According to r²SCAN, a two-dimensional crystal of FeNiTe has a WF of 4.17 eV. According to r²SCAN, V4C2PS(11-20) surface (P-6m2, no. 187) (6.1 Å thick) has a WF of 5.08 eV.